[HSE06 ΔSCF on r2SCAN geometries] amorphous Ga-Zn-O with Ga:Zn = 1:1, Zn atom (neighbours O at 1.92, 2.09 and 2.11 Å; H at 1.71 Å; nearest metal Zn at 2.72 Å; 1.71 Å from the defect) at an O vacancy holding two H (charge 0; as two H on metals; the missing O was bonded to 1 Ga and 2 Zn; nearest metals Ga at 1.8 Å, Zn at 2.0 Å, Zn at 2.1 Å, Zn at 2.8 Å and Zn at 3.7 Å) (remark: not checked against measurements; a learned potential made the glass): Zn 2p BE shift vs. mean Zn BE of the defect-free film = 0.04 eV
[rev-vdW-DF2//r2SCAN+rVV10] clean AlN(11-20) surface, neutral B atom on Al's site, 1.07 nm² supercell (remark: r2SCAN+rVV10 missed its lab check): E_seg from atomic layer 5 to the outermost atomic layer (negative if favourable) = -2.17 eV, layer-5-to-layer-2 segregation energy, counting atomic layers (negative means favourable) = -0.31 eV, E_seg (atomic layer 5 → 3, negative if favorable) = -0.02 eV, ΔE_seg from layer 5 to layer 4 (negative values favour segregation) = -0.08 eV
[rev-vdW-DF2] SiO2 (amorphous, surface OH: 4.1 nm⁻²), band of the bend of CH bonded to two C and Hf (the 5th highest in wavenumber of 6 such; 2 modes per cell) at the reacting site after the step O-H* + (O)2Hf(C5H5)(NMe2)* → (O)3Hf(C5H5)* + HNMe2 (earlier: HfCp(NMe2)3 binds at O-H and loses NMe2 as HNMe2, then the grafted group loses NMe2 as HNMe2 to another O-H), 1.5 nm² surface cell (remark: such values missed their lab check in r2SCAN+rVV10; one small patch, and a learned potential made the glass; the product may have lower forms): harmonic vibrational frequency (intensity-weighted average) = 892 cm-1
[RPBE on rescaled r2SCAN geometries] OsSi (space group Pm-3m), free-standing 1.87 nm thick (110) film, 9 atomic layers, 300 K, current along [001] (remark: not checked against measurements): ballistic conductance per unit width at E − EF = -0.2 eV = 17.6 G₀/nm, ballistic conductance per unit width at E − EF = -0.1 eV = 16.3 G₀/nm, ballistic conductance per unit width at E − EF = +0.1 eV = 14.9 G₀/nm, ballistic conductance per unit width at E − EF = +0.2 eV = 14.6 G₀/nm
[PBEsol ΔSCF on HSE06 geometries] Si3N4/Al0.25Ga0.75N system (polar Al0.25Ga0.75N orientations), N atom (bonded to 1 N at 1.53 Å and 2 Si at 1.81 to 1.86 Å; 0.0 Å from the defect's centre; 3.4 Å into the amorphous Si3N4 from the interface at the N face (000-1) of Al0.25Ga0.75N) at an N dangling bond (backed by two Si) (charge +1; 3.4 Å into the amorphous Si3N4 from the interface at the N face (000-1) of Al0.25Ga0.75N) in a stack (remark: atoms' shifts narrowly missed their lab check; one small model of the interface; the defect has rebonded away from its first site): defect-induced shift in the N 1s binding energy of the same atom = 1.51 eV, N 1s initial-state shift referenced to the same atom without the defect = 2.04 eV, contribution of final-state screening to the nitrogen 1s XPS shift compared with the same atom without the defect = -0.53 eV
[r2SCAN on HSE06 geometries] AlN, defect pair of a vacancy on the nitrogen sublattice and a gallium dopant on an aluminum site (V_N–Ga_Al), charge +2, spin 1/2, about Cs symmetry, nucleus: Al with 3 N at 1.82 Å, 3.63 Å from the atom with the most spin (remark: the isotropic part lacks core polarization): a_iso(²⁷Al) = -5.73 MHz, axial part b of the aluminum-27 hyperfine interaction (A∥ = A_iso + 2b) = 1.93 MHz
[optB86b-vdW on r2SCAN geometries] AlTi2C (space group P6_3/mmc), vacancy-mediated sodium diffusion, Al-site substitutional–vacancy pair, vacancy also on the Al site (remark: not checked against measurements; a structure wasn't relaxed in its final electronic state; activation energies built on it missed their lab check): Em in the (001) plane = 0.77 eV, highest transition-state energy among the impurity hops, referenced to the ground-state impurity–vacancy complex = 0.40 eV
[optB86b-vdW on r2SCAN geometries] Ti3SiC2 (space group P6_3/mmc), vacancy-mediated scandium diffusion, Si-site substitutional–vacancy pair, vacancy also on the Si site (remark: not checked against measurements; activation energies built on it missed their lab check): Em in the (001) plane = 0.90 eV, highest transition-state energy among the impurity hops, referenced to the ground-state impurity–vacancy complex = 0.85 eV
[r2SCAN ΔSCF on HSE06+D3(BJ) geometries] amorphous HfO2 on monolayer WSe2, Hf atom (bonded to 7 O at 2.05 to 2.54 Å and 1 F at 2.08 Å; bonded to the added F; 3.0 Å into the amorphous HfO2 from the interface) at an O dangling bond (backed by two Hf) with F in place of the O (charge 0; 1.4 Å into the amorphous HfO2 from the interface) in a stack (remark: atoms' shifts narrowly missed their lab check; one small model of the interface; the frozen core made Hf's shifts 21% too large in test molecules): Hf 4f core-electron binding energy shift (ΔCEBE), zeroed at the interior average of the amorphous HfO2 film without the defect = 0.89 eV
[LC-ωPBE-D3(BJ)/SMD//B3LYP-D4] H3O⁺-assisted Si–O bond scission by HF in the zirconium silicate cluster SiF3-OZr(OH)3 in water, 3 additional explicit water molecules, 1 M preassociated etchant, associative pathway (remark: this method missed its lab check; includes the metal's uptake of water; the metal may hold too few waters; forms with a further bridge, which can be much lower, were left out): Int3 adduct free energy vs. free reactants (25 °C) = -71.9 kJ mol⁻¹, Gibbs free energy of TS4 (Si–O cleavage and H transfer) relative to the separated reactants at 25 °C = -39.6 kJ mol⁻¹, ΔG(separated reactants → product complex) at 25 °C = -63.7 kJ mol⁻¹
[r2SCAN+rVV10] B1-phase GaN with Sr occupying 4.17% and Hf occupying 4.17% of cation sites, zero external stress, random alloy modelled by one Ga44Sr2Hf2N48 SQS: average effective coordination number of N = 5.7, mean N bond length = 2.119 Å
[HSE06 on r2SCAN geometries] amorphous InGaZnO_x (In/Ga/Zn molar ratio 2/1/1), O atom (bonded to 2 In, 1 Ga and 1 Zn; 3.50 Å from the defect) at interstitial H (charge -1; as H on metal; nearest metals In at 1.8 Å, In at 2.1 Å, In at 2.8 Å, Ga at 3.1 Å and In at 3.2 Å) (remark: such values missed their lab check; a learned potential made the glass; usually not the lowest form at this charge): ¹⁷O NMR quadrupolar coupling parameter C_Q = 1.83 MHz
[HSE06-D3(BJ)//r2SCAN+rVV10] hydroxylated α-phase Al2O3(0001) at 15.3 bridging OH per nm², reaction O-H* + Si(NMe2)4 → O-Si(NMe2)3* + HNMe2 (first ligand exchange), cell area 1.37 nm² (remark: r2SCAN+rVV10 missed its lab check on barriers): Ea (from the adsorbed state) = 2.71 eV, energy of the activated complex with the isolated reactants taken as zero = 1.76 eV, reverse energy barrier from the product state before desorption = 2.88 eV, overall activation energy (maximum energy increase from any state to any later state, including desorption) = 2.71 eV
[HSE06] zincblende SiGe, defect pair of the hydrogen interstitial and a gallium dopant on a silicon site (H_i–Ga_Si), an ordered alloy, charge -1, spin 1/2, about Cs symmetry, nucleus: Si with 4 Ge at 2.39 to 2.40 Å, 8.23 Å from the atom with the most spin, mean of 2 alike (remark: this charge is never the stable one; probably depends on the cell's size; the isotropic part lacks core polarization): ²⁹Si A-tensor principal component of least magnitude = -26.6 MHz, median-magnitude eigenvalue of A(²⁹Si) = -27.2 MHz, largest-magnitude principal component of A(²⁹Si) = -30.4 MHz
[r2SCAN-D4/SMD//B3LYP-D4] the aqueous cleavage of the Si-O bond of SiF3-OPO(OH)2 (a cluster model of phosphosilicate glass) by H3PO4, 3 further explicit waters, etchant at 1 mol/L, associative path (remark: this method missed its lab check; the change with temperature is unreliable): common logarithm of the transition-state theory (TST) rate per bond per second in 1 molar etchant at 80 °C = 7.6, common logarithm of the transition-state theory (TST) rate per bond per second in 1 molar etchant at 160 °C = 8.6
[optB86b-vdW on r2SCAN geometries] RuSi (space group Pm-3m), beryllium interstitial (Be_i) (remark: not checked against measurements): E_sol(Be) vs. bulk Be = 3.61 eV